Calculated properties

anti-ThCr2Si2-type BiEr₂O₂ in #139
functional: rSCAN
magnetic moment: 1.14 μB/atom